Calculated properties

## orthorhombic Ga2AsSb (space group Pmn21, orthorhombic), (100) surface, 4.2 Å thick layer
DFT (PBEsol) results
ionization energy: 5.03 eV

## HgGeS, thin film exposing the (11-20) face, t ≈ 9 Å, outermost Ge atoms replaced with Sn
DFT (PBEsol) results
ionization energy: 4.58 eV